Simulation summary

[r2SCAN] AuAsO4 (space group C2/c): formation energy = -0.8 eV/atom
[r²SCAN with HSE06 band edges] SrBi6O20P4 (space group P-1), lanthanum substituting for strontium (La_Sr): zero phonon line (hole capture at charge 0) = 3.99 eV, relaxation energy (hole capture at charge 0) = 1.20 eV, mean phonon energy (hole capture at charge 0) = 50 meV, lower bound on the Huang Rhys factor (hole capture at charge 0) = 24.2, classical barrier to nonradiative capture (hole capture at charge 0) = 1.61 eV, emission peak if radiative (hole capture at charge 0) = 2.79 eV
[r²SCAN+rVV10 with HSE06 band edges] Al2BaTe4 (space group P4/nbm), barium vacancy (V_Ba): unpaired electrons (charge 0) = 0.00, unpaired electrons (charge -1) = 1, unpaired electrons (charge -2) = 0.00
[r²SCAN with HSE06 band edges] CdCuAgSiSe4 (space group I-4), phosphorus substituting for silicon (P_Si): transition level above valence band (+1/0) = 1.13 eV, transition level below conduction band (+1/0) = 0.24 eV
[HSE06] SiTeS (space group P2_1/c), (100) surface, top layer Te, then S, from the bulk band edges: ionization potential = 6.0 eV
[HSE06] CrLa2O6 (space group C2/c), (20-1) surface, top layer 2 O, then O, from the bulk band edges: electron affinity = 4.0 eV
[r2SCAN] Y5Ir2O12 (space group C2/m), (11-2) surface, ending in O over IrO4, from the bulk band edges: electron affinity = 4.4 eV
[r2SCAN] Al3AuFe2 (space group P4/mmm), (100) surface, top layer a half layer of Al, then Fe2Au: work function = 4.1 eV